DFT results

Within PBE+rVV10L, a Nb-for-W substitution (site 2 of 2) in trigonal MoN2W [P3m1] (1 of 8 replaced) (remark: doubtful: it includes the strain energy of another functional's geometry) is found to have an energy of substitution of -1.71 eV.

Within optB88-vdW, a B-for-Sn substitution in zincblende GeSn (1 of 16 replaced) (remark: doubtful: it includes the strain energy of another functional's geometry) is found to have an energy of substitution of 1.23 eV.

A N-for-O substitution (next to 1 Al and 2 Nb) in orthorhombic AlNbO4 (aluminum niobate) [Pbcn] (1 of 32 replaced) was studied in MACE-MPA-0 (machine-learned potential), where its energy of substitution equals 4.77 eV.

Within GGA-PBE, a Ge-for-Al substitution (next to 6 Al, 2 Cu and 3 Ni) in trigonal Al3CuNi [P3m1] (1 of 18 replaced) is found to have an energy of substitution of 0.78 eV.

An I-for-S substitution (next to 3 Re) in hexagonal ReS4Sn [P-6m2] (1 of 16 replaced) was studied in GGA-PBE (remark: doubtful: it includes the strain energy of another functional's geometry), where its energy of substitution equals 1.36 eV.

An O-for-N substitution in tetragonal ScN (scandium nitride) [I4/mmm] (1-in-16 doping, with -3% equibiaxial strain parallel to (001)) was studied in GGA-PBE, where its energy of substitution equals -3.23 eV.

Mn substituting for Mo in MoB [C2/c] (1 in 14) was studied in SevenNet-l3i5 (machine-learned potential), where its energy of substitution equals 0.44 eV.

Within r²SCAN, an In-for-Ge substitution in orthorhombic HfGeO4 (hafnium germanate) [Cmmm] (1 of 4 replaced) (remark: doubtful: it includes the strain energy of another functional's geometry) is found to have an energy of substitution of 1.61 eV.

Ga substituting for Ti (site 2 of 2) in La2Ti2O7 [Cmc21] (1 in 8) was studied in GGA-PBEsol, where its energy of substitution equals 6.12 eV.

Within SevenNet-0 (machine-learned potential), an Al-for-Sn substitution in trigonal C3Si2Sn [P3m1] (1 of 4 replaced) is found to have an energy of substitution of -1.82 eV.

Within GGA-PBEsol, Ge substituting for Al (site 5 of 6) in Al6As4PSb [Cm] (1 in 12) (remark: doubtful: it includes the strain energy of another functional's geometry) is found to have an energy of substitution of 1.29 eV.

Within GGA-PBE, a Mo-for-W substitution in a sheet of WTe2 (tungsten ditelluride) (1 of 12 replaced) is found to have an energy of substitution of -0.62 eV.